First-principles data

Pb4CdSTe4 (R-3m), P = 2 GPa; DFT (PBEsol); atomic volume 29.3 A^3/atom
MgTa2O6 (C2/m); SevenNet-0 (machine-learned potential); lowest zone-centre optic mode frequency (negative when imaginary) -76.26 1/cm
TaZr2TiN4 (Pmm2); DFT (PBEsol); near-Fermi-level density of states (DOS, window half-width ≈ 0.2 eV) 0.384 states/eV per atom; shear modulus (VRH average) 156.5 GPa; Hill-averaged Young's modulus 398.1 GPa; ν_H 0.272; longitudinal wave speed c_L in a polycrystal 7.456 km s⁻¹; transverse sound velocity v_t of the polycrystalline aggregate 4.174 km s⁻¹
Ag2ZnF4 (I-4); SevenNet-0 (machine-learned potential); shear modulus (VRH average) 1.76 GPa; Hill-averaged Young's modulus 5.10 GPa; stiffness matrix element C11 21.80 GPa; stiffness matrix element C12 21.05 GPa; stiffness matrix element C13 14.27 GPa; stiffness matrix element C33 18.09 GPa
zinc blende indium(III) antimonide, -1% uniaxial deformation along [110]; HSE06 hybrid DFT (remark: doubtful: the k-mesh, or the interpolation on it, may be too coarse); calculated energy band gap 0.32 eV [experimental value: unstrained InSb (F-43m): band gap 0.17 eV (298 K)]
Sc2TaNbO8 (P-1); r2SCAN meta-GGA; enthalpy of formation -3.39 eV atom⁻¹
chalcopyrite CuBSe2 (I-42d), +3% uniaxial strain along [110], other dimensions held; PET-MAD-S 1.6 (machine-learned potential); energy relative to the unstrained structure 7.569 meV/atom; applied uniaxial stress (σ > 0 for tension) 4.612 GPa
Ga3SbN2 (Cmc21); DFT (PBEsol); orientation-averaged phonon thermal conductivity at 300 K 16.58 W m-1 K-1; average κ_L at 300 K (isotopically pure) 17.01 W m-1 K-1
BaAg2SnS2Se2 (C2); DFT (PBEsol); atomic volume 25.7 A^3/atom
BeRuTi2 (P4/mmm); DFT (PBEsol); near-Fermi-level density of states (DOS, window half-width ≈ 0.4 eV) 0.492 states/eV per atom; shear modulus (VRH average) 87.49 GPa; Hill-averaged Young's modulus 225.7 GPa; frequency of the highest optical mode at Γ in the computed cell 480.1 1/cm; formation energy referenced to the Pm-3m phases of BeTi and RuTi 47.84 meV/atom; ν_H 0.290
MgGeSb2O8 (C2/m); HSE06 hybrid DFT; enthalpy of formation -1.48 eV atom⁻¹
Pb5HgSe6 (C2/m); DFT (PBEsol) (remark: without LO-TO splitting); highest Γ-point phonon frequency 148 1/cm